compound & symmetry & functional & Seebeck coefficient along a at zero doping and T = 600 K [μV K⁻¹] & Seebeck coefficient along a at zero doping and T = 900 K [μV K⁻¹] & undoped thermopower at 600 K with ∇T along c [μV K⁻¹] & undoped thermopower at 900 K with ∇T along c [μV K⁻¹] \\
\hline
HgAl2Te4 & I-4 & r2SCAN+SOC & -592 & -471 & -390 & -179 \\